Calculated properties

calcite-type ferrous carbonate, ε_[1-100] = +3%, uniaxial by r2SCAN => net moment 0.80 μB/atom
K2NiF4-type La2NiO4 by optB86b-vdW => net moment 0.10 μB/atom
tetragonal FePt2Ni (P4/mmm, No. 123), under +0.75% shear between [100] and [001] by revPBE => net moment 1.20 μB/atom
rhombohedral PtNi4 (R-3m, No. 166), -2% isotropic strain within the (0001) plane by rVV10 => net moment 0.58 μB/atom
tetragonal TiNbO4 (I-4m2, No. 119), ε_[001] = +4.5%, uniaxial by AM05 => net moment 0.11 μB/atom
orthorhombic SrNiO2 (Cmcm, No. 63), magnetic moments reversed on every other (001) plane by PBEsol => net moment 0.00 μB/atom
tetragonal molybdenum dioxide (MoO2) (P42/mnm, No. 136), constrained to the PbO2 lattice by LAK => net moment 0.67 μB/atom
monoclinic PdCo2Ni (P21/m, No. 11) by rSCAN => net moment 1.18 μB/atom
MnTlOF3 (P21) by r2SCAN => net moment 0.00 μB/atom
MgZn3Cr8O16 (Cm) by PBE+U => net moment 0.00 μB/atom
NiSbP (P213) by PBE => net moment 0.00 μB/atom
orthorhombic Fe4PbMn3O12 (Immm, No. 71) by r2SCAN => net moment 0.18 μB/atom
tetragonal Sr2RuSnO6 (I4/m, No. 87), P = 10 GPa by PBEsol => net moment 0.20 μB/atom
triclinic Na4NiTeO6 (P-1, No. 2) by r2SCAN => net moment 0.17 μB/atom
trigonal Fe3Co2Ni (P-3m1, No. 164) by PBE => net moment 2.07 μB/atom
rhombohedral LaBi2FeO6 (R3, No. 146), P = 5 GPa by LDA => net moment 0.50 μB/atom
Fe2IrNi2 (R-3m) by PBEsol (remark: not the ground state) => net moment 1.17 μB/atom
cubic MnNiAgGe (F-43m, No. 216) by AM05 => net moment 1.00 μB/atom
CoPtAgAl (P4mm) by PBE => net moment 0.30 μB/atom
hexagonal Mg2Dy (P63/mmc, No. 194) by PBEsol => net moment 1.58 μB/atom
monoclinic MnFe2 (C2/m, No. 12), +1.5% isotropic strain within the (001) plane by LDA => net moment 0.00 μB/atom
orthorhombic Fe2Co3Ni3 (Pmmm, No. 47), ε_biax = +4.5% in the (001) plane, all other strains zero by PBEsol => net moment 1.51 μB/atom
RbYCr2O6 (P4/mmm), -1.2% uniaxial strain along [100] by PBE => net moment 0.40 μB/atom
tetragonal Mn3Se2 (P4mm, No. 99), under +2.25% shear between [100] and [001] by PBE => net moment 1.15 μB/atom
tetragonal LaNi9Ge4 (I4/mcm, No. 140) by PBE => net moment 0.00 μB/atom
LaFe2 (Fd-3m), spins ferromagnetic by LDA => net moment 1.03 μB/atom
tetragonal Ca2MnGe2O8 (P4bm, No. 100) by r2SCAN => net moment 0.00 μB/atom
tetragonal ordered Mn3In0.5Ga0.5C (P4/mmm, No. 123), +3% isotropic strain within the (001) plane by TPSS => net moment 1.35 μB/atom
rhombohedral Cu4SbCo3O8 (R-3m, No. 166) by r2SCAN => net moment 0.16 μB/atom
TiVZrS6, sheet by PBE => net moment 0.10 μB/atom
rhombohedral CoPt2Ni (R3m, No. 160) by PBEsol => net moment 0.77 μB/atom
L10 NiFe (P4/mmm, No. 123), ε = +1.5% along [001], all other strain components zero by LDA => net moment 1.59 μB/atom; vs experimental value: unstrained Fe0.5Ni0.5 (alloy, Fm-3m): saturation moment per atom = 1.56 μB (single crystal, 300 K, disordered, volume magnetization)